crystal, symmetry, case, theory, remark, result
clean c-TaN(100) with a distorted structure, -, "surface Ta atom (bonded to 5 N, and to C of the adsorbate; 0.4 Å below the adsorbate-free surface's top heavy atom; one of 2 alike) beside reacted CF3 (split into CF2 (on Ta) and F (on Ta)), coverage = 0.65/nm2", PBEsol ΔSCF on r²SCAN+rVV10 geometries, "its lab check passed, but had no case like this; the thin slab distorts; the surface is metastable, as it has a lower form; the slab is probably too thin, so it may be 0.4 eV off; its calibration, in a metal, may not carry over; other products may be lower", Ta 4f7/2 core-level binding energy relative to EF (calibrated against one experimental peak) 23.35 eV
monoclinic hafnium dioxide, P21/c, "Sn_Hf-N_i complex, charge +2, spin 1/2, about C1 symmetry, nucleus: N with 2 O at 1.34 to 1.37 Å and 4 Hf at 2.38 to 2.94 Å, part of the defect and with the most spin", r²SCAN on HSE06 geometries, in a test radical the isotropic part was over 25% off the all-electron value, a_iso(¹⁴N) 61.2 MHz; ¹⁴N dipolar HFCC A_dip (A∥ = A_iso + 2A_dip) 42.4 MHz
gaseous RuCpMe(CO), -, name: carbonyl(cyclopentadienyl)(methyl)ruthenium, G0W0@ωB97X-D3(BJ)//ωB97X-D3(BJ), not checked against measurements, "binding energy of occupied level 13, counted from the highest, with levels of like energy grouped 18.0 eV; binding energy of occupied level 14, counted from the highest, with levels of like energy grouped 18.2 eV; binding energy of occupied level 15, counted from the highest, with levels of like energy grouped 18.5 eV; binding energy of occupied level 16, counted from the highest, with levels of like energy grouped 21.1 eV; binding energy of occupied level 17, counted from the highest, with levels of like energy grouped 23.1 eV; binding energy of occupied level 18, counted from the highest, with levels of like energy grouped 27.4 eV"
Zn-on-Hf substitutional defect near the amorphous HfO2/amorphous InGa3Zn2O8 heterointerface, -, "6-coordinated site (all O) in amorphous HfO2, 1.3 Å away from interface 2", HSE, one site in one model; involves a charge at which the stack's own anions bond to each other; not converged with the cell's size; this method missed its lab check, "Fermi level above the amorphous InGa3Zn2O8 VBM at which charge states +2 and -2 have equal formation energy 1.44 eV; EC − Et (+2/-2, a-InGa3Zn2O8) 1.42 eV; Fermi level above the amorphous HfO2 VBM at which charge states +2 and -2 have equal formation energy 1.36 eV; EC − Et (+2/-2, a-HfO2) 4.19 eV"
the reaction SiCl2F* → SiCl2* + F* on Si/Ti-terminated C54-TiSi2(131) (axes a < b < c), -, -, rev-vdW-DF2, not checked against measurements, reaction energy at infinite separation of the adsorbed species -0.79 eV
zinc blende Si0.5Ge0.5, -, "P_Ge-V_Si complex, an ordered alloy, charge -1, C3v symmetry, atom: the defect's P, with 3 Si as neighbours", r²SCAN, the ground state's spin is unsure; another spin is lower in r2SCAN, on-site force constant along the stiffest axis (all other atoms fixed) 12.0 eV/Å²; self-force constant along the middle principal axis with the rest of the lattice frozen 12.0 eV/Å²; self-force constant along the softest principal axis with the rest of the lattice frozen 5.65 eV/Å²
α-cristobalite SiO2(101) surface with 4.9 single silanol groups per nm², -, "band of the Si-O stretch of O bonded to Hf and Si (mixed with the Hf-O stretch of O bonded to Hf and Si; one mode per cell) at the reacting site after the step O-Hf(OMe)3* + H2S → O-Hf(OMe)2(SH)* + MeOH (earlier: Hf(OMe)4 monomer binds at O-H and loses OMe as MeOH), 1.6 nm² surface cell", r²SCAN+rVV10, the product may have lower forms, mean internuclear distance r of the bonds taking part in the stretch 1.601 Å; Cartesian interatomic force constant along the bond 27.3 eV/Å²; band composition (share of the assigned motion) 56 %
aqueous cleavage of the Si-H bond of Si-H on the dimer of a nine-atom cage cut from Si(100) and capped with H (a cluster model of silicon) by NH2O⁻, -, "microsolvated by 3 extra waters, 1 mol/L etchant, associative route", ωB97M-V/C-PCM//B3LYP-D4, this method missed its lab check, "Gibbs free energy of the reactant complex relative to the separated reactants at 25 °C 33.8 kJ mol⁻¹; free energy of the Si–O bond-forming transition state TS1 relative to the isolated reactants at 25 °C 25.0 kJ mol⁻¹; G_rel of the intermediate (adduct, 25 °C, separated reactants as reference) 5.6 kJ mol⁻¹; Gibbs free energy ΔG at 25 °C of the second transition state, in which the Si–H bond breaks and hydrogen is transferred, referenced to infinitely separated reactants 67.9 kJ mol⁻¹; ΔG of the product complex vs. separated reactants (25 °C) -58.6 kJ mol⁻¹"
the reaction CH3CH(CH3)OH* → CH3C(CH3)OH* + H* on Mo(110) precovered with 1.7 PhEt per nm², -, "1.75 nm² cell, PhEt: ethylbenzene", r²SCAN+rVV10//rev-vdW-DF2, the same calculation in rev-vdW-DF2 missed its lab check on clean surfaces' barriers; the search may have missed a lower arrangement of the layer; the clean surface's cell may differ in width, "transition-state energy relative to that on the clean surface, both referenced to the gas phase 0.39 eV"
HfZrO4, Pc, "Al on Zr's site next to Ti on Hf's site, an ordered alloy, in its lowest form at each charge", HSE, the pair may not be bound; the supercell may bias an open shell's anisotropy; not checked against measurements, "biaxial strain coefficient of the formation energy ((001) plane, tensile strain positive) in charge state -3, Fermi energy at the valence-band maximum -16 meV/%; linear coefficient of E_f(ε) for uniaxial stress in the [100] direction, ε > 0 in tension, charge state -3, εF at the VBM 5 meV/%"
amorphous In-Ga-Zn-O (In:Ga:Zn = 1:2:1), -, "Zn atom (bonded to 4 O; 3.96 Å from the defect) at an O vacancy (charge +2; the missing O was bonded to 1 In, 1 Ga and 1 Zn; nearest metals Zn at 2.5 Å, In at 2.8 Å, Ga at 2.9 Å, Ga at 3.2 Å and Zn at 3.3 Å)", r²SCAN, "not checked against measurements; a learned potential made the glass; without the cell's charged background, about 0.2 eV higher per unit of positive charge; with the core hole its sign may differ", initial-state Zn 1s core-level shift (CLS) from the mean Zn binding energy in the defect-free film 0.08 eV; defect-induced initial-state shift in the Zn 1s binding energy of the same atom 0.02 eV
corundum-type gallia, -, "point defect Pt_i, under the most favourable growth conditions for the dopant, Δμ_Pt = 0 eV relative to the elemental phase", r²SCAN with HSE06 band edges, a lower state may be missing; not converged with the cell's size; an unsure finite-size correction; not checked against measurements, E_form at the VBM (q = +5) -4.04 eV
amorphous In-Ga-Zn-O (In:Ga:Zn = 2:1:3), -, "In atom (bonded to 5 O; 3.96 Å from the defect) at interstitial H (charge -1; as H on metal; nearest metals Zn at 1.7 Å, In at 1.8 Å, Zn at 2.7 Å, Zn at 2.8 Å and Zn at 3.0 Å)", r²SCAN, "such values missed their lab check, which had only other elements; a learned potential made the glass; usually not the lowest form at this charge; includes a lasting rearrangement of the glass", ¹¹⁵In nuclear quadrupole coupling constant (C_Q) 53 MHz; EFG asymmetry parameter η 0.45
alpha-aluminium oxide, -, "C_Al-F_O complex, charge +3, spin 1/2, about C1 symmetry, nucleus: F with 2 Al at 1.86 to 1.87 Å, part of the defect, 2.78 Å from the atom with the most spin", HSE, in a test radical the isotropic part was over 25% off the all-electron value, smallest-magnitude ¹⁹F HFC tensor principal component 0.85 MHz; principal fluorine-19 hyperfine coupling of intermediate magnitude -7.32 MHz; ¹⁹F principal hyperfine coupling constant (largest in magnitude) -7.58 MHz; core-electron contribution A1c to the ¹⁹F Fermi contact term 0.00 MHz
aluminium nitride, -, "point defect Zn_Al, charge +1, spin 1, about Cs symmetry, nucleus: Al with 4 N at 1.88 to 1.89 Å, 3.74 Å from the atom with the most spin, mean of 2 alike", PBEsol on HSE06 geometries, -, ²⁷Al nuclear quadrupole coupling constant (NQCC) -1.80 MHz; spin density integrated over the atom's Voronoi cell 0.006 electrons
O vacancy near the amorphous ZrO2/amorphous Al2O3 interface, -, "3-coordinated site (all Zr) in amorphous ZrO2, 2.0 Å away from interface 1", HSE, one site in one model; a metastable level; the glass itself may hold the carrier; the defect moves or rebonds away from this site; a nearby site is lower; a lower state of another sort isn't counted; not converged with the cell's size; a lower structure may be missing; this method missed its lab check, "Fermi level above the amorphous ZrO2 VBM at which charge states +2 and +1 have equal formation energy 4.38 eV; EC − Et (+2/+1, a-ZrO2) 0.68 eV; Fermi level above the amorphous Al2O3 VBM at which charge states +2 and +1 have equal formation energy 4.42 eV; EC − Et (+2/+1, a-Al2O3) 1.01 eV"
gaseous TiF4(C2H4), -, name: (ethylene)tetrafluorotitanium, G0W0@ωB97X-D3(BJ)//ωB97X-D3(BJ), not checked against measurements, "binding energy of occupied level 7, counted from the highest, with levels of like energy grouped 16.2 eV; binding energy of occupied level 8, counted from the highest, with levels of like energy grouped 16.3 eV; binding energy of occupied level 9, counted from the highest, with levels of like energy grouped 16.6 eV; binding energy of occupied level 10, counted from the highest, with levels of like energy grouped 17.2 eV; binding energy of occupied level 11, counted from the highest, with levels of like energy grouped 20.4 eV; binding energy of occupied level 12, counted from the highest, with levels of like energy grouped 25.5 eV"
disilicon dinitride oxide, -, "Si knock-on, sinoite structure, axes c < b < a, bonded to 3 N and 1 O, 200-atom cell at 0 K, recoil about 3° off [100] and 59° from pointing at a bonded neighbour, passing 1.5 Å from the N atom 0.9 Å ahead, single trajectory at 51.4 eV", RPBE on r²SCAN geometries, not checked against measurements, trajectory's peak potential energy above that of the defect-free crystal 35.90 eV
the gas-phase ligand exchange WOF4 + SiH(CH3)3 → WH(O)F3 + SiF(CH3)3, -, -, transition-state theory with Eckart tunneling on PBE0-D3(BJ)//ωB97X-D3(BJ), not checked against measurements, log₁₀[k∞(100 °C)/(cm³ molec⁻¹ s⁻¹)] -23.1; log₁₀[k∞(200 °C)/(cm³ molec⁻¹ s⁻¹)] -21.3; log₁₀[k∞(300 °C)/(cm³ molec⁻¹ s⁻¹)] -20.2; log₁₀[k∞(400 °C)/(cm³ molec⁻¹ s⁻¹)] -19.4
"Zn/Sn co-substituted GaN in the layered hexagonal phase, kept flat, with cation-site fractions of 4.17% and 4.17%, respectively", -, "fully relaxed, single Ga44Zn2Sn2N48 SQS", LDA, not checked against measurements, a-axis lattice parameter 3.293 Å; cell parameter c 4.701 Å
"extra F atom at an interstitial site in an amorphous Ta2O5 stack between TiN(001) electrodes, O-enriched by 5.2 per nm²", -, "interface #1, 2.0 Å from the electrode's outermost atomic layer, 8.6×10¹³/cm²", GGA-PBEsol, one site in one model; not checked against measurements, "ΔEf at the gate-electrode Fermi level, F2 molecules as reference -2.51 eV"
TaSi2, P6222, "S trapped at a vacancy of Ta, S next to 5 Si and 1 Ta", r²SCAN, -, d_min(S-Si) 2.18 Å; d_min(S-Ta) 2.61 Å; d(S–V_Ta) with the vacancy at the nearest ideal Ta site 0.93 Å
otherwise H-covered Ge(001)-2×1, -, "reaction SiH3Cl(g) → SiH3* + Cl* (dissociative adsorption; SiH3 goes to the Ge atom and Cl to the Sn atom) at the two atoms of one dimer (bare Ge and bare Sn), 2.56 nm² cell", HSE06-D3(BJ)//r²SCAN+rVV10 with a ωB97M-V cluster correction, not checked against measurements, adsorption energy before reaction (negative if bound) -0.64 eV; E_rxn (product vs. separated reactants) -1.56 eV
gas-phase ligand-exchange reaction TiHI3 + SiH4 → TiH2I2 + SiH3I, -, -, ωB97X-D3(BJ), -, "interatomic distance R(Ti-H) of the newly created bond in the first product 1.67 Å; Mayer bond order (MBO) of the newly formed Ti–H bond in the first product 0.98; first product's Hirshfeld charge on titanium 0.34 e; newly formed Si–I bond distance in product 2 2.42 Å; Si-I Mayer BO (bond formed, product 2) 1.14; Hirshfeld (stockholder) charge on the second product's Si atom 0.28 e"
beta-trisilicon tetranitride, -, "point defect Ta_i, M_tot = 3 μ_B at q = +2, M_tot = 2 μ_B at q = +1", DD-r²SCAN, such values missed their lab check, "reorganisation energy λ for q = +2, starting at the q = +1 equilibrium geometry 0.68 eV; Huang–Rhys factor in charge state +2, starting from the geometry of charge state +1 9.0; accepting-mode phonon energy ħΩ for charge state +2, along the +2/+1 configuration coordinate 64 meV; reorganisation energy λ for q = +1, starting at the q = +2 equilibrium geometry 0.63 eV; Huang–Rhys factor in charge state +1, starting from the geometry of charge state +2 8.5; accepting-mode phonon energy ħΩ for charge state +1, along the +2/+1 configuration coordinate 60 meV"
diamond cubic Si, Fd-3m, "Au on Si's site next to S on Si's site, charge +1, spin 1, about C3v symmetry, nucleus: Si with 4 Si at 2.35 to 2.36 Å, 7.7 Å from the atom with the most spin, mean of 6 alike", HSE, the ground state is unsure, spin density integrated over the atom's Voronoi cell 0.015 electrons; s-orbital spin population in the atom's PAW sphere 0.001 electrons; Np↑ − Np↓ in the atom's PAW sphere 0.006 electrons; Nd↑ − Nd↓ in the atom's PAW sphere 0.001 electrons
dititanium nitride, P42/mnm, "interstitial iodine (I_i) diffusion, top of the minimum-energy path for diffusion along [001], 6 Ti and 6 N in the coordination shell of I", r²SCAN, -, "ħω of I (softer of two modes perpendicular to the path, fixed host) 28 meV; higher vibrational energy ħω of I perpendicular to the migration path (host atoms fixed) 34 meV"
Ta diffusion along the Rh Σ5(001) twist GB (fcc), -, -, RPBE, the same calculation in r2SCAN missed its lab check; may depend on the cell's width, "minimum activation energy over directions, referenced to bulk diffusion -1.65 eV; Ea,gb(min) − Ea,bulk + ΔE_seg -1.82 eV"
a single Ag adatom on monolayer 1T-HfS2, -, -, r²SCAN+rVV10, this method missed its lab check on metal adatoms; may depend on the cell and k-mesh, "E_ads (vs. isolated atom, negative = bound) -1.482 eV"
antipolar orthorhombic ZrO2 (space group Pbca) with an anion-site N fraction of 3.12% and a compensating O-site vacancy fraction of 1.56%, -, "pseudomorphic to the polar phase's (111) plane biaxially strained by +2%, adopting its own minimum-energy orientation, Zr32O61N2 cell", GGA-PBEsol, not checked against measurements, energy above the polar Pca2_1 film -2.2 meV per formula unit
amorphous oxide of Ga and Zn in the atomic ratio 2:1, -, "O atom (bonded to 1 Ga and 2 Zn; to 2 Ga and 2 Zn without the defect; 2.16 Å from the defect) at an O vacancy holding one H (charge +1; as H on metal; the missing O was bonded to 2 Ga and 2 Zn; nearest metals Ga at 2.2 Å, Zn at 2.4 Å, Ga at 2.4 Å, Zn at 2.6 Å and Ga at 3.5 Å)", r²SCAN, "not checked against measurements; a learned potential made the glass; without the cell's charged background, about 0.2 eV higher per unit of positive charge; with the core hole its sign may differ", initial-state O 1s core-level shift (CLS) from the mean O binding energy in the defect-free film -0.09 eV; defect-induced initial-state shift in the O 1s binding energy of the same atom 0.49 eV
bixbyite indium sesquioxide, Ia-3, "Ge_In-Zn_In complex, charge +1, spin 1/2, on the In site with 6 O at a mean 2.18 Å and the In site with 6 O at a mean 2.19 Å, about C1 symmetry, nucleus: In with 6 O at 2.11 to 2.27 Å, 2.27 Å from the atom with the most spin", PBEsol on HSE06 geometries, "a lower, rearranged state exists; the isotropic part lacks core polarization", indium-115 isotropic HFC constant -73.5 MHz; anisotropic ¹¹⁵In hyperfine interaction constant b (A∥ = a + 2b) -0.19 MHz